DFT results

HfCuAs2 (space group P4/nmm, #129); r2SCAN; N(EF) including spin-orbit coupling 0.36 per eV per atom
SrAuAl (space group P213); r2SCAN; N(EF) including spin-orbit coupling 0.25 per eV per atom
Mg3Au4Al7 (space group C2/m); r2SCAN; N(EF) including spin-orbit coupling 0.26 per eV per atom
Ca2LaAu6 (space group P6/mmm, #191); r2SCAN; N(EF) including spin-orbit coupling 0.56 per eV per atom